At the PBE level, ordered Sc0.6In0.2Ga0.2N (R3m) shows a density of 5.632 g cm⁻³, a mean nearest-neighbour distance of 2.242 Å, a cell length a of 3.212 Å, a length of lattice vector c of 38.56 Å and an avg. NN distance at the Ga site (6 neighbors) of 2.206 Å.

According to PBEsol, TaTiCN (R3m) has a density of 10.37 g cm⁻³, a mean nearest-neighbour distance of 2.149 Å, a cell length a of 3.065 Å, a length of lattice vector c of 15.05 Å and an avg. NN distance at the Ta site (6 neighbors) of 2.184 Å.

At the PBEsol level, NbZr3N4 (Pm-3m) shows a density of 7.652 g cm⁻³, a mean nearest-neighbour distance of 2.255 Å, a cell length a of 4.510 Å and an avg. NN distance at the Nb site (6 neighbors) of 2.255 Å.

According to PBE, IrCo3 (R-3m) has a density of 12.62 g cm⁻³, a mean nearest-neighbour distance of 2.506 Å, a cell length a of 2.607 Å, a length of lattice vector c of 24.75 Å and an avg. NN distance at the Ir site (12 neighbors) of 2.621 Å.

According to PBE, IrFeCeP2 (I-4m2) has a density of 9.334 g cm⁻³, a mean nearest-neighbour distance of 2.461 Å, a cell length a of 3.878 Å and an avg. NN distance at the Ir site (4 neighbors) of 2.305 Å.

At the rev-vdW-DF2 level, InBN2 (C2/m) shows a density of 5.704 g cm⁻³, a mean nearest-neighbour distance of 1.626 Å, a cell length a of 12.35 Å, a b-axis length of 2.795 Å, a length of lattice vector c of 5.614 Å and a β (conventional cell) of 112.7 deg.

According to PBE, ordered AlP0.5Sb0.5 (P3m1) has a density of 3.409 g cm⁻³, a mean nearest-neighbour distance of 2.469 Å, a cell length a of 4.128 Å, a length of lattice vector c of 6.822 Å and an avg. NN distance at the P site (4 neighbors) of 2.459 Å.

According to PBE, SnGe6C (Pm) has a density of 5.299 g cm⁻³, a mean nearest-neighbour distance of 2.294 Å, a cell length a of 6.851 Å, a b-axis length of 3.946 Å, a length of lattice vector c of 6.979 Å and a β (conventional cell) of 109.8 deg.